Calculated properties

Crystal & Space group & Theory & Remark & Result & expt. \\
\hline
RhAl3O6 & Cm & hybrid DFT (HSE06) & - & calculated smallest direct band-gap energy Eg,dir 3.91 eV & - \\
BaTe & Pm-3m & HSEsol & - & calculated smallest direct band-gap energy Eg,dir 1.60 eV; calculated density 6.05 g/cm³; energy relative to the most stable decomposition products 141 meV/atom & BaTe (Fm-3m): density = 5.13 g/cm³ (298 K) \\
Cs5ScO2I4 & P-1 & hybrid DFT (HSE06) & - & calculated smallest direct band-gap energy Eg,dir 3.02 eV & - \\
ZrFeCsF7 & Cmcm & r2SCAN+U & - & calculated smallest direct band-gap energy Eg,dir 3.52 eV & - \\
Ag2Li3NaS3 & Ama2 & DFT-PBE & - & calculated smallest direct band-gap energy Eg,dir 2.41 eV & - \\
Fe2Nd5O12 & C2 & r2SCAN+U & 4f levels left out & calculated smallest direct band-gap energy Eg,dir 0.70 eV & - \\
CsCu3Se2 & P-3m1 & hybrid DFT (HSE06) & - & calculated smallest direct band-gap energy Eg,dir 2.52 eV & - \\
HoO2H & Pmn21 & hybrid DFT (HSE06) & 4f levels left out & calculated smallest direct band-gap energy Eg,dir 5.82 eV & - \\